crystal; system; theory; remark; result
an O vacancy holding one H in amorphous Sn-Zn oxide (Sn:Zn = 1:2); Fermi level at the conduction band minimum, against ½O2 and ½H2; HISS; "a learned potential made the glass; not checked against measurements; some of its traps are shallow in r2SCAN, and may ionise in a larger cell"; standard deviation over sites of the formation energy (charge -1) 0.64 eV
hydrogen interstitial defect in a-Sn-Zn-O, Sn/Zn = 2/1; Fermi energy at E_C, chemical potential set by ½H₂; HSE06 (relaxed in HSE06); "a learned potential made the glass; not checked against measurements"; standard deviation over sites of the formation energy (charge -1, counting only the hydride at -1) 0.30 eV
V_O in a-In-Si-O (In:Si = 14:1); Fermi energy at E_C, chemical potential set by ½O₂; DD-PBE0; "a learned potential made the glass; not checked against measurements; some of its traps are shallow in r2SCAN, and may ionise in a larger cell"; standard deviation over sites of the formation energy (charge 0) 0.65 eV